Compound & Space group & Case & Method & Remark & Result \\
\hline
AgSbOS & P4/nmm & - & rev-vdW-DF2 & - & atomic volume 16.9 Å³ per atom \\
Ti2WNi(110) & P4/mmm & 10.9 Å film & GGA-PBEsol & - & E_surf 2.51 J/m2 \\
LaAt3 & Cmcm & - & DFT-LDA & - & directionally averaged hole effective mass (harmonic mean) 0.396 m_e; arithmetic mean of the Voigt and Reuss shear moduli 10.66 GPa; VRH Young's modulus 27.19 GPa; Poisson's ratio (Voigt–Reuss–Hill average) 0.276 \\
ZnInNO(100) & Pca21 & 11.7 Å film & HSE & - & mean NN distance 1.978 Å; film thickness (nucleus to nucleus) 9.915 Å; closest atom–atom distance 1.873 Å \\
enargite-type Cu3SbS4 & - & fluorine on the sulfur site (site 3 of 3), 1 in 16 & GGA-PBEsol & - & substitutional energy -1.82 eV \\
YNp3Sb4 & Pm-3m & - & GGA-PBEsol & - & volumetric mass density 9.347 g/cm³; mean NN distance 3.058 Å; cell length a 6.115 Å; mean interatomic distance between neptunium and its 6 nearest neighbouring atoms 3.058 Å; mean interatomic distance between yttrium and its 6 nearest neighbouring atoms 3.058 Å \\
BaZnAl3 & - & (100)-oriented slab, about 13 Å thick & r²SCAN & - & work function Φ 3.55 eV \\
Pt4Ni5(100) & I4/mmm & 3.9 Å film & HSEsol & doubtful: the cells may be in different spin or electronic states, so their differences needn't come from the stated change & work function Φ 4.36 eV \\
Mg8LaZn4 & C2/m & aluminum on the magnesium site (12-fold site), 1 in 16 & MS0 & doubtful: it includes the strain energy of another functional's geometry & substitutional energy -0.18 eV \\
monoclinic Y2O3 & C2/m & Si substituting for O (site 3 of 5), 1 in 27 & MS0 & - & net spin magnetic moment per cell 2 μ_B; maximum atom-resolved spin moment 0.470 μ_B \\
VCr(010) & Cmmm & 10.4 Å film & GGA-PBEsol & - & E_surf 3.08 J/m2 \\
In2Ga3Al2N7 & Cm & neutral missing nitrogen atom (next to 2 Al, 1 Ga and 1 In), 42-atom cell, from the pure elements & mBEEF & doubtful: it includes the strain energy of another functional's geometry & formation enthalpy 4.25 eV \\
Mo3Zn2N(001) & P4132 & 10.1 Å film & HISS & - & calculated band gap E_g 0.00 eV \\
Al2Te3 & Cc & - & HSE & - & closest atom–atom distance 2.546 Å \\
Rb2NaMnF6 & - & (100)-oriented slab, about 12 Å thick, with Br for the outermost F & HSE12 & doubtful: the k-mesh, or the interpolation on it, may be too coarse & magnetization M 0.43 μB/atom \\
Sc4Ga2O & I4/mmm & (100) surface, 6.3 Å film & r²SCAN+D3(BJ)-ATM & - & work function Φ 3.04 eV \\